First-principles data

Calculations on Ba2Ag3Ge5 in P-4m2 with DFT-PBEsol yield a direction-averaged CLTE (PBEsol, full QHA, T = 300 K) of 19.3 10⁻⁶/K, a PBEsol thermal expansion mode cancellation ratio −α_neg/α_pos at 300 K of 0.0 % and a PBEsol thermal expansion mismatch with 21 × 10⁻⁶/K (average linear coefficient at 300 K) of 3.7 10⁻⁶/K. Calculations on Y2Th2SbAs3 in R-3m with PBEsol, fully quasi-harmonic yield a direction-averaged CLTE (PBEsol, full QHA, T = 300 K) of 8.8 10⁻⁶/K. With PBEsol, fully quasi-harmonic, we obtain for Au4Hg2Tl in R-3m a direction-averaged CLTE (PBEsol, full QHA, T = 300 K) of 35.5 10⁻⁶/K. Calculations on molybdenum diphosphide in C2/m with DFT-PBEsol yield a direction-averaged CLTE (PBEsol, full QHA, T = 300 K) of 6.5 10⁻⁶/K and a PBEsol thermal expansion mode cancellation ratio −α_neg/α_pos at 300 K of 0.0 %. With DFT-PBEsol, we obtain for Zr3IrTe3 in P63/m a direction-averaged CLTE (PBEsol, full QHA, T = 300 K) of 5.9 10⁻⁶/K and a PBEsol thermal expansion mode cancellation ratio −α_neg/α_pos at 300 K of 26 %. With DFT-PBEsol, we obtain for Pr3Mg2Au3Pb in Amm2 a direction-averaged CLTE (PBEsol, full QHA, T = 300 K) of 15.8 10⁻⁶/K, a PBEsol thermal expansion mode cancellation ratio −α_neg/α_pos at 300 K of 0.0 % and a PBEsol thermal expansion mismatch with 21 × 10⁻⁶/K (average linear coefficient at 300 K) of 6.5 10⁻⁶/K. With DFT-PBEsol, we obtain for NiSi2P3 in Cmc21 a direction-averaged CLTE (PBEsol, full QHA, T = 300 K) of 3.4 10⁻⁶/K and a PBEsol thermal expansion mode cancellation ratio −α_neg/α_pos at 300 K of 36 %. With PBEsol, fully quasi-harmonic, we obtain for KBaOs4P4 in Cmmm a direction-averaged CLTE (PBEsol, full QHA, T = 300 K) of 11.0 10⁻⁶/K. With DFT-PBEsol, we obtain for BaAu4Cd2 in Pnnm a direction-averaged CLTE (PBEsol, full QHA, T = 300 K) of 20.2 10⁻⁶/K, a PBEsol thermal expansion mode cancellation ratio −α_neg/α_pos at 300 K of 0.0 % and a PBEsol thermal expansion mismatch with 21 × 10⁻⁶/K (average linear coefficient at 300 K) of 3.7 10⁻⁶/K. Calculations on AgZnAl in Ama2 with DFT-PBEsol yield a direction-averaged CLTE (PBEsol, full QHA, T = 300 K) of 25.0 10⁻⁶/K, a PBEsol thermal expansion mode cancellation ratio −α_neg/α_pos at 300 K of 0.0 % and a PBEsol thermal expansion mismatch with 21 × 10⁻⁶/K (average linear coefficient at 300 K) of 0.1 10⁻⁶/K. Calculations on HoHg in Pm-3m with PBEsol, fully quasi-harmonic yield a direction-averaged CLTE (PBEsol, full QHA, T = 300 K) of 14.0 10⁻⁶/K. Calculations on Eu3Rh8B6 in Fmmm with DFT-PBEsol yield a direction-averaged CLTE (PBEsol, full QHA, T = 300 K) of 8.1 10⁻⁶/K and a degree of cancellation of the positive part of the thermal expansion by negative-γ phonon modes at 300 K with the PBEsol functional of 0.0 %.